DFT results

compound; space group; functional; result
monoclinic K5TeO6; C2/m; DFT (r2SCAN); "mean Bader atomic volume of potassium 20.0 Å^3; mean Bader atomic volume of tellurium 8.8 Å^3; mean Bader atomic volume of oxygen 16.7 Å^3"
Ni6ZnAl5; Cmmm; DFT (r2SCAN); "mean Bader atomic volume of nickel 16.7 Å^3; mean Bader atomic volume of zinc 11.4 Å^3; mean Bader atomic volume of aluminum 5.8 Å^3"
C6H24Ba2N2NiO24; P-1; r2SCAN+U+rVV10; "mean Bader atomic volume of barium 23.3 Å^3; mean Bader atomic volume of nickel 8.7 Å^3; mean Bader atomic volume of carbon 6.3 Å^3; mean Bader atomic volume of oxygen 16.0 Å^3; mean Bader atomic volume of nitrogen 6.0 Å^3; mean Bader atomic volume of hydrogen 2.5 Å^3"
cubic Au4SrSb; F-43m; DFT (r2SCAN); "mean Bader atomic volume of strontium 17.3 Å^3; mean Bader atomic volume of gold 21.3 Å^3; mean Bader atomic volume of antimony 27.6 Å^3"
cubic Pd8Er3Sb4; Fm-3m; DFT (r2SCAN); "mean Bader atomic volume of erbium 15.4 Å^3; mean Bader atomic volume of palladium 18.6 Å^3; mean Bader atomic volume of antimony 22.0 Å^3"
orthorhombic InCs2Sb; Amm2; r2SCAN+rVV10; "mean Bader atomic volume of cesium 45.5 Å^3; mean Bader atomic volume of indium 45.1 Å^3; mean Bader atomic volume of antimony 55.5 Å^3"
tetragonal AlAgTi2; P4/mmm; DFT (r2SCAN); "mean Bader atomic volume of titanium 12.6 Å^3; mean Bader atomic volume of silver 24.2 Å^3; mean Bader atomic volume of aluminum 16.9 Å^3"
orthorhombic Pu2US6; Immm; DFT (r2SCAN); "mean Bader atomic volume of uranium 18.7 Å^3; mean Bader atomic volume of plutonium 18.6 Å^3; mean Bader atomic volume of sulfur 24.7 Å^3"
BaMg4Zn9; I4/mcm; DFT (r2SCAN); "mean Bader atomic volume of barium 28.0 Å^3; mean Bader atomic volume of magnesium 6.8 Å^3; mean Bader atomic volume of zinc 22.4 Å^3"
tetragonal AuZr2HfN; P4/mmm; DFT (r2SCAN); "mean Bader atomic volume of hafnium 15.1 Å^3; mean Bader atomic volume of zirconium 14.6 Å^3; mean Bader atomic volume of gold 30.7 Å^3; mean Bader atomic volume of nitrogen 11.8 Å^3"
triclinic C18H10N4O4Zn; P-1; r2SCAN+rVV10; "mean Bader atomic volume of zinc 10.3 Å^3; mean Bader atomic volume of carbon 9.2 Å^3; mean Bader atomic volume of oxygen 16.5 Å^3; mean Bader atomic volume of nitrogen 14.7 Å^3; mean Bader atomic volume of hydrogen 6.0 Å^3"
tetragonal HgTi; P4/mmm; DFT (r2SCAN); "mean Bader atomic volume of titanium 12.5 Å^3; mean Bader atomic volume of mercury 24.7 Å^3"
Hf2MnPd; P4/mmm; DFT (r2SCAN); "mean Bader atomic volume of hafnium 14.3 Å^3; mean Bader atomic volume of manganese 17.2 Å^3; mean Bader atomic volume of palladium 21.2 Å^3"
tetragonal InAu5Pd2Ca2; P4/mbm; DFT (r2SCAN); "mean Bader atomic volume of calcium 13.2 Å^3; mean Bader atomic volume of palladium 18.0 Å^3; mean Bader atomic volume of gold 23.3 Å^3; mean Bader atomic volume of indium 19.1 Å^3"
La3SbO3; C2/m; DFT (r2SCAN); "mean Bader atomic volume of lanthanum 21.2 Å^3; mean Bader atomic volume of antimony 44.0 Å^3; mean Bader atomic volume of oxygen 16.0 Å^3"
tetragonal Fe2MgP2; I4/mmm; DFT (r2SCAN); "mean Bader atomic volume of magnesium 5.7 Å^3; mean Bader atomic volume of iron 11.9 Å^3; mean Bader atomic volume of phosphorus 17.5 Å^3"